Calculated properties

Crystal, Case, Method, Remark, Result
gaseous TiCl(NH2)3, name: triamidochlorotitanium, B2GP-PLYP-D3(BJ)//ωB97X-D3(BJ), not checked against measurements, vertical ionization energy 9.62 eV; adiabatic ionization energy 8.60 eV; vertical electron affinity -0.23 eV; adiabatic electron affinity 0.69 eV; anion vertical detachment energy 1.25 eV
gaseous ScCl3(AsH3), name: (arsine)trichloroscandium, PBE0-D3(BJ)//ωB97X-D3(BJ), not checked against measurements, vertical ionization energy 10.56 eV; adiabatic ionization energy 9.70 eV; vertical electron affinity 0.49 eV; adiabatic electron affinity 1.19 eV; anion vertical detachment energy 1.71 eV
gaseous ZrF(NH2), name: amidofluorozirconium, B2GP-PLYP-D3(BJ)//ωB97X-D3(BJ), not checked against measurements; a ground state's spin is unsure, vertical ionization energy 6.67 eV; adiabatic ionization energy 6.48 eV; vertical electron affinity 0.69 eV; adiabatic electron affinity 0.78 eV
gaseous GaI2, name: gallium diiodide, B2GP-PLYP-D3(BJ)//ωB97X-D3(BJ), not checked against measurements, vertical ionization energy 8.11 eV; adiabatic ionization energy 7.32 eV; adiabatic electron affinity 3.08 eV